## aluminium arsenide [F-43m, No. 216], under equibiaxial tensile strain in the (100) plane, relaxed along the normal
r²SCAN results
ΔV/V0 at 24% biaxial strain: 5.4 %

## tantalum disilicide [P6_222, No. 180], C40 crystal, shear plane (11-20), shear direction [0001], cell otherwise free to relax
r²SCAN results
relative volume change at 1.4% shear strain: 0.0 %
relative volume change at 3.5% shear strain: 0.0 %
relative volume change at 7% shear strain: 0.2 %
relative volume change at 10.5% shear strain: 0.4 %
relative volume change at 14% shear strain: 0.8 %
relative volume change at 17.5% shear strain: 1.3 %

## tungsten(IV) sulfide [P6_3/mmc, No. 194], 2H, tensile loading ∥ [2-1-10], uniaxial stress state
r2SCAN+rVV10 results
remark: the structure may change to another form before the highest stress
volume change at 15.3% tensile strain: 6.7 %
volume change at 15.6% tensile strain: 6.7 %
volume change at 15.9% tensile strain: 6.6 %
volume change at 16.2% tensile strain: 5.6 %
volume change at 16.6% tensile strain: 5.8 %
volume change at 16.9% tensile strain: 5.2 %

## rhodium silicide (Rh2Si) [Pnma, No. 62], Co2Si-type, b < a < c, uniaxial tension along [010], all other stress components relaxed
r²SCAN results
volume change at 1% tensile strain: 0.2 %
volume change at 2.5% tensile strain: 0.6 %
volume change at 5% tensile strain: 1.4 %
volume change at 7.5% tensile strain: 2.2 %
volume change at 10% tensile strain: 3.1 %

## vanadium aluminium carbide [P6_3/mmc, No. 194], MAX phase, uniaxial tension along [10-10], all other stress components relaxed
r²SCAN results
volume change at 30% tensile strain: 15.7 %
volume change at 32.5% tensile strain: 16.5 %

## cobalt monoaluminide [Pm-3m, No. 221], uniaxial strain ⊥ (100), zero transverse strain
r²SCAN results
remark: run without spin, though a magnetic state lies lower at the highest stress
volume change at 18% tensile strain: 18.0 %
volume change at 21% tensile strain: 21.0 %
volume change at 24% tensile strain: 24.0 %
volume change at 27% tensile strain: 27.0 %

## CuBe intermetallic [Pm-3m, No. 221], stretched along [111], otherwise unconstrained
r²SCAN results
remark: past the first instability in r2SCAN
volume change at 12.5% tensile strain: 7.9 %
volume change at 15% tensile strain: 9.3 %
volume change at 17.5% tensile strain: 10.4 %
volume change at 20% tensile strain: 11.7 %
volume change at 22.5% tensile strain: 12.8 %
volume change at 25% tensile strain: 13.9 %

## cadmium(II) selenide [F-43m, No. 216], sheared along [1-10] on (111), cell otherwise free to relax
r²SCAN results
relative volume change at 38.5% shear strain: -7.6 %

## rhenium [P6_3/mmc, No. 194], stretched along [0001], otherwise unconstrained
r²SCAN results
remark: in r2SCAN the structure is unstable, or nearly so, even before it's strained
volume change at 15% tensile strain: 9.2 %
volume change at 17.5% tensile strain: 10.9 %
volume change at 20% tensile strain: 12.5 %
volume change at 22.5% tensile strain: 14.1 %
volume change at 25% tensile strain: 15.7 %

## zinc monoxide [P6_3mc, No. 186], B4 phase, fixed isotropic pressure 8 GPa, tensile axis [0001], all other stresses relaxed, hydrostatic state as the reference for stress and strain
r²SCAN results
volume change at 1% tensile strain: 0.2 %
volume change at 2.5% tensile strain: 0.6 %
volume change at 5% tensile strain: 1.1 %
volume change at 7.5% tensile strain: 1.7 %
volume change at 10% tensile strain: 2.3 %
volume change at 12.5% tensile strain: 2.9 %

## WC [P-6m2], WC-type structure, in uniaxial strain normal to (0001), lateral lattice held
r²SCAN results
remark: past the first instability in r2SCAN
volume change at 15% tensile strain: 15.0 %
volume change at 18% tensile strain: 18.0 %
volume change at 21% tensile strain: 21.0 %
volume change at 24% tensile strain: 24.0 %
volume change at 27% tensile strain: 27.0 %
volume change at 30% tensile strain: 30.0 %

## copper monoiodide [F-43m, No. 216], sheared along [-1-12] on (111), cell otherwise free to relax
r²SCAN results
relative volume change at 1.4% shear strain: 0.0 %
relative volume change at 3.5% shear strain: 0.0 %
relative volume change at 7% shear strain: -0.1 %
relative volume change at 10.5% shear strain: -0.2 %
relative volume change at 14% shear strain: -0.3 %
relative volume change at 17.5% shear strain: -0.4 %